Crystal  Symmetry  Case  Functional  Remark  Result
HfNiBi  F-43m, no. 216  biaxial ε∥ = -3%, (110) plane  mBEEF  -  mean atomic volume 18.9 Å^3/atom
SnGe3Si6  Imm2, no. 44  biaxial ε∥ = -3%, (100) plane  DFT-PBEsol  without LO-TO splitting  highest phonon wavenumber at q = 0 (without LO–TO splitting) 497 cm^-1
TiPdS2  P-6m2, no. 187  -  hybrid DFT (HSE06)  -  computed band-gap energy 0.00 eV
Ti2In  Cmcm, no. 63  biaxial ε∥ = -2.25%, (001) plane  HSEsol  -  computed band-gap energy 0.00 eV
Ca2Mg3Pd2  C2/m, no. 12  biaxial ε∥ = -1%, (001) plane  DFT-PBEsol  -  lowest Γ-point phonon frequency excluding acoustic modes (imaginary reported as negative) 76.69 cm^-1
TiMoAuAl  Pmmm, no. 47  -  rSCAN  -  computed band-gap energy 0.00 eV
AlIn4P4Sb  P1, no. 1  -  hybrid DFT (HSE06)  -  maximum zone-centre vibrational frequency of the computational cell 411.2 cm^-1; enthalpy of mixing ΔH_mix from the I-4 end members In5P4Sb and Al5P4Sb 2.864 meV atom⁻¹
P2Te  P21/m  -  rev-vdW-DF2  -  mean atomic volume 23.8 Å^3/atom